When the reaction Mo(CO)6 → Mo(CO)5* + CO at a full inhibitor layer of acetylacetone (enol) (bound by Hacac + OH* → C5H7O2* + H2O; 3.6 per nm²), less one molecule per cell, on amorphous Al₂O₃ surface bearing 7.2 OH groups per nm² (1.11 nm² surface unit cell, gas-phase pressure of 10 Pa) is calculated with transition-state theory on r2SCAN+rVV10 (remark: not checked against measurements; one patch of a glass that a learned potential made; the slab has a lower form; with estimated vibrations), the log10 of the net rate per site in s⁻¹, ignoring competing reactions (150 °C) is -13.7, the log10 of the net rate per site in s⁻¹, ignoring competing reactions (250 °C) is -11.0 and the log10 of the net rate per site in s⁻¹, ignoring competing reactions (350 °C) is -9.1.
When CH₂OH* dissociation into CH₂* + OH* on the nitrogen-terminated (10-11) surface of ε-TaN is calculated with r2SCAN+rVV10//rev-vdW-DF2 (remark: the same calculation in rev-vdW-DF2 missed its lab check), the activation barrier from the adsorbed reactant is 0.46 eV.
When SiN(C(CH3)(NCH3))(CH3) adsorbed on Si-terminated NiSi2(111) is calculated with rev-vdW-DF2 (remark: this method missed its lab check), the formation energy (against CH4(g), NH3(g), SiH4(g) and H2(g)) is 3.23 eV.
We ran r²SCAN on P on F's site in rhombohedral YOF (R-3m) and found that its distance from the P atom to its nearest neighbour, O (charge 0) is 1.81 Å, its displacement of the P atom from the lattice site (charge 0) is 0.83 Å, its distance from the P atom to its nearest neighbour, Y (charge -1) is 2.56 Å, its displacement of the P atom from the lattice site (charge -1) is 0.12 Å, its distance from the P atom to its nearest neighbour, Y (charge -2) is 2.51 Å and its displacement of the P atom from the lattice site (charge -2) is 0.10 Å.
When Mo(CO)6 adsorbed on amorphous InGaZnO4 with 6.9 OH per nm² (coverage 0.86 per nm², intact) is calculated with ωB97M-V//r2SCAN+rVV10 (remark: not checked against measurements; one small patch, and a learned potential made the glass; the surface is metastable, as it has a lower form), the adsorption energy (negative if bound) is -0.73 eV.
When SnO₂ (tetragonal, P42/mnm) with 3.12% Zr occupancy of the Sn site (8.6×10²⁰ cm⁻³) (neutral dopants on a regular lattice, r2SCAN cell of the dopant-free crystal, SOC off) is calculated with r²SCAN (remark: not checked against measurements), the computed band gap of the undoped host is 1.787 eV and the computed gap between the doped cell's filled and empty bands (at the sampled k-points) is 1.926 eV.
We ran r2SCAN (VASP) on Pd substituting for Al at the (111) coherent twin boundary in Al (Fm-3m) (relative to the bulk site) (remark: not checked against measurements) and found that its site energy (0.0 Å from the fault's middle, in hexagonal stacking) is 0.008 eV, its site energy (2.3 Å from the fault's middle, in cubic stacking) is 0.090 eV, its site energy (4.6 Å from the fault's middle, in cubic stacking) is -0.019 eV and its site energy (6.9 Å from the fault's middle, in cubic stacking) is 0.003 eV.
We ran optB88-vdW//rev-vdW-DF2 on the reaction TiBr4* + Si* → TiBr3* + SiBr* on Si/Ti-terminated C54-TiSi2(131) (axes a < b < c) (remark: this method puts whole depositions too far uphill) and found that its reaction energy (each species adsorbed separately) is 0.42 eV.
When off-center substitutional O at the Si site in PtSi (Pnma) is calculated with PBEsol (remark: the crystal distorts easily, so it may depend on the cell; may depend on the cell's size), the relaxation volume (192-site supercell) is 0.6 Å³, the distance from the defect atom to the nearest Si atom is 1.65 Å, the displacement of the O defect atom from the center of its site is 1.08 Å and the Bader charge of the O defect atom is -1.28 e.
We ran r2SCAN+rVV10 on MoO2Cl2 adsorbed on a full inhibitor layer of benzenethiol (bound by PhSH → C6H5S* + ½ H2; 2.8 per nm²) on bare TiN(100) slab (1.78 nm² of surface per supercell) and found that its shortest distance from the molecule's O to the surface's Ti is 1.82 Å, its shortest distance from the molecule's Mo to an inhibitor's S is 2.42 Å, its height of the precursor's Mo above the undisturbed layer's top heavy atom is -2.7 Å and its net Bader charge of the adsorbed molecule is -0.91 e.
We ran PBEsol on rescaled r2SCAN geometries on Nᵢ migration in V (Im-3m) (remark: the same calculation in r2SCAN missed its lab check on diffusivities; run without spin, though r2SCAN would give the crystal moments) and found that its migration barrier for diffusion in three dimensions (without zero-point energy) is 1.53 eV and its migration barrier for diffusion in three dimensions (with zero-point energy from r2SCAN) is 1.49 eV.
When the aqueous cleavage of the Si-N bond of Si(NH2)2F-NHSiH3 (a cluster model of silicon nitride) by HF2⁻ (1 further explicit water, etchant at 1 mol/L, associative path) is calculated with r2SCAN-D4/SMD//B3LYP-D4 (remark: this method missed its lab check; with so few waters the separated reactants lie too high, so the etchant seems too reactive), the Gibbs energy of the reactant complex relative to the separated reactants (25 °C) is 21.4 kJ/mol, the Gibbs energy of the first transition state relative to the separated reactants (Si-F forms and H transfer, 25 °C) is 36.1 kJ/mol, the Gibbs energy of the first intermediate relative to the separated reactants (adduct, 25 °C) is 13.5 kJ/mol, the Gibbs energy of the second intermediate relative to the separated reactants (adduct, 25 °C) is -20.3 kJ/mol, the Gibbs energy of the third transition state relative to the separated reactants (Si-F forms, 25 °C) is 26.2 kJ/mol and the Gibbs energy of the third intermediate relative to the separated reactants (adduct, 25 °C) is -23.7 kJ/mol.